| Crystal | Symmetry | Functional | Elongation of the equilibrium shape | Flatness of the equilibrium shape | Share of the equilibrium shape on its main form of face [%] | Mean surface energy of the equilibrium shape [J/m²] | Formation energy of a 5 nm particle [eV per atom] | Sphericity of the equilibrium shape |
|---|---|---|---|---|---|---|---|---|
| HoPt8 | I4/mmm | r2SCAN meta-GGA | 1.01 | 1 | 51 | 1.71 | -0.265 | 0.94 |